Calculations on the reaction [C4H9S]* + Ru(EtCp)2 → EtCp* + [C4H9S]Ru(EtCp) (Ru(EtCp)2 = bis(ethylcyclopentadienyl)ruthenium) at a full inhibitor layer of butanethiol (bound by BuSH → C4H9S* + ½ H2; 5.9 per nm²), less one molecule per cell, on bare Mo(110) surface (surface cell area 1.54 nm², p = 10 Pa) with transition-state theory on optB88-vdW//r2SCAN+rVV10 (remark: not checked against measurements; a structure isn't fully relaxed; from a constrained structure, not a true saddle; the final products' energy is unknown; with estimated vibrations) yield a log10 of the net rate per site in s⁻¹, ignoring competing reactions (150 °C) of -51.3, a log10 of the net rate per site in s⁻¹, ignoring competing reactions (250 °C) of -41.8 and a log10 of the net rate per site in s⁻¹, ignoring competing reactions (350 °C) of -35.3. With r2SCAN with a full core hole, we obtain for an O atom (neighbours Zn at 1.90 Å (which has 5 O), In at 2.04 Å (5 O), In at 2.09 Å (6 O)) in amorphous indium gallium zinc oxide with an atomic ratio of In:Ga:Zn = 1:1:2 (quenched configuration 1, free of defects, after an energy-lowering rearrangement, broadening width 1 eV, measured ZnO peak used as the energy calibration standard) (remark: such values missed their lab check; a learned potential made the glass) an onset of the O K-edge absorption (where the cross-section reaches 0.25 Mb) of 531.19 eV, a centroid of the O K-edge absorption (over 528 to 548 eV) of 538.54 eV, a peak energy of the O K-edge absorption (1st of 4 peaks) of 533.1 eV, a peak energy of the O K-edge absorption (2nd of 4 peaks) of 538.0 eV, a peak energy of the O K-edge absorption (3rd of 4 peaks) of 542.8 eV and a peak energy of the O K-edge absorption (4th of 4 peaks) of 544.7 eV. Calculations on B–O bond scission by H3PO4(aq) in the B(OH)2-OSi(OH)3 cluster model of borosilicate glass (extra explicit waters: 3, etchant: 1 M, mechanism: associative) with PBE0-D3(BJ)/SMD//B3LYP-D4 (remark: this method missed its lab check; the change with temperature is unreliable) yield a log10 of the Eyring rate per bond in s⁻¹ (80 °C, 1 mol/L of etchant) of 4.3 and a log10 of the Eyring rate per bond in s⁻¹ (160 °C, 1 mol/L of etchant) of 3.8. Calculations on the elementary step Ti(C2H5)Br3* + * → TiBr3* + C2H5* on Al-terminated Al3Ti(110) with harmonic transition-state theory on optB88-vdW//rev-vdW-DF2 (remark: the same calculation in rev-vdW-DF2 missed its lab check on barriers) yield a log10 of the forward rate constant in s⁻¹ (200 °C) of 8.1, a log10 of the forward rate constant in s⁻¹ (300 °C) of 9.1 and a log10 of the forward rate constant in s⁻¹ (400 °C) of 9.8. With HISS, we obtain for Cl on O's site in amorphous InGaZnO4 of low density (5.53 g/cm³) (at an O site originally bonded to In at 2.14 Å, In at 2.18 Å, In at 2.25 Å, In at 2.26 Å, Fermi level at the conduction band minimum, against ½Cl2 and ½O2) (remark: a learned potential made the glass; not checked against measurements; one site in one model; the ion has left its site, so it's more like an interstitial near a neutral vacancy) a formation energy (charge -1) of 1.68 eV. Calculations on hydrogen-occupied oxygen vacancy (one H) in a-In-Ga-Zn-O, metal atomic ratio In:Ga:Zn = 5:1:3 (defect charge -1, H bridging two Zn at 1.66 and 1.77 Å, H to nearest O 2.76 Å) with r2SCAN (remark: a learned potential made the glass; this method's wavenumbers just missed their lab check) yield a highest harmonic wavenumber of H of 1528 cm-1 and a Bader charge of H of -0.49 e. Calculations on RuCpEt(CO)2 adsorbed on amorphous SiO2 with 4.1 F per nm² (non-dissociative adsorption, θ = 0.69 nm⁻²) with rev-vdW-DF2//r2SCAN+rVV10 (remark: not checked against measurements; one small patch, and a learned potential made the glass; the surface is metastable, as it has a lower form) yield an adsorption energy (negative if bound) of -0.69 eV. With r2SCAN+rVV10, we obtain for Ge on Mo's site in free-standing monolayer 2H-MoSe2 (remark: a lower bound, as the guest's own compounds aren't counted; not checked against measurements) a formation energy when neutral (Mo-rich, with Ge from diamond-structure Ge) of 4.50 eV and a formation energy when neutral (Se-rich, with Ge from diamond-structure Ge) of 2.46 eV.